First-principles data

crystal & functional & remark & atomic exchange rate per path, adatom with surface atom, at 25 °C [s⁻¹] & atomic exchange rate per path, adatom with surface atom, at 100 °C [s⁻¹] & atomic exchange rate per path, adatom with surface atom, at 250 °C [s⁻¹] & atomic exchange rate per path, adatom with surface atom, at 400 °C [s⁻¹] \\
\hline
a single Mo adatom on Cu(100) with Mo in a quarter of its top layer & transition-state theory on r²SCAN+rVV10 with PBEsol's prefactor & not checked against measurements; the added element's arrangement is assumed; the prefactor is assumed, and may be tenfold off & 2.1e+07 & 2.7e+08 & 4.8e+09 & 2.4e+10 \\